{"formula": "bare Cu(111)", "case": "trichloro(cyclopentadienyl)hafnium adsorbed on a full inhibitor layer of butanethiol (bound by BuSH → C4H9S* + ½ H2; 6.1 per nm²), less one molecule per cell,, 1.48 nm² cell", "xc": "r2SCAN+rVV10", "shortest Cl–H distance between the molecule and an inhibitor (Cl in the molecule, H in the inhibitor) [Å]": 2.88, "elevation of the precursor's Hf above the highest non-hydrogen atom of the undisturbed layer [Å]": 1.9, "Q_Bader(adsorbate) [e]": 0.01}
{"formula": "polar orthorhombic (Pca21) ZrO2 with Ce on 6.25% of the cation sites", "case": "stress-free, one quasi-random Zr30Ce2O64 cell", "xc": "hybrid DFT (HSE06)", "mean static dielectric constant at fixed strain": 26.1, "clamped static relative permittivity along a (long axis)": 21.8, "ε22^S (static)": 27.8, "static dielectric constant along the polar c axis at fixed strain": 28.6}